Compound & Space group & Method & Log moment slope with log volume & Hydrostatic bulk modulus [GPa] & measured \\
\hline
MoPd$_5$Zn$_4$ & P4/mmm & r2SCAN meta-GGA & 9.20 & 174 & - \\
V$_6$PdPt & Pm$\bar{3}$ & r2SCAN meta-GGA & 5.01 & 198 & - \\
ordered Ba$_{0.05}$Sr$_{0.2}$Ca$_{0.75}$ & P4/mmm & r2SCAN meta-GGA & 0.26 & 15.5 & - \\
YbH$_2$ & Fm$\bar{3}$m & r2SCAN meta-GGA & -2.86 & 56.9 & YbH2 (orthorhombic Pnma): bulk modulus 40.2 GPa (Murnaghan equation of state, high-pressure XRD) \\
Hf5Cu3 & P4/mmm & r2SCAN meta-GGA & -2.21 & 127 & - \\
Ba5Ga2As & I4/mcm & r2SCAN meta-GGA & 0.40 & 24.0 & - \\
B19 TiPt & Pmma & r2SCAN meta-GGA & 3.59 & 202 & - \\
SrVP & P4/nmm & r2SCAN+rVV10 & 2.20 & 38.2 & - \\